Simulation summary

manganese carbonate (Pnma) by r2SCAN+U -> magnetic moment 0.00 μB per atom
G-phase Nb6Fe16Si7 (Fm-3m) by DFT-r2SCAN -> magnetic moment 0.00 μB per atom
Fe1 Ga1 Mn2 N1 (C2/m) by DFT-r2SCAN -> magnetic moment 0.00 μB per atom
Co3 Mn2 V1 (Cmmm) by DFT-r2SCAN -> magnetic moment 1.66 μB per atom